Computed values

monoclinic Cs4AuCuAs2 (No. 12)
functional: DFT (r2SCAN)
lattice constant a: 7.794 angstrom
lattice parameter b: 11.20 angstrom
length of lattice vector c: 6.572 angstrom
calculated density: 5.454 g cm⁻³
average distance from each atom to its closest neighbor: 3.009 angstrom
β (conventional cell): 90.85 °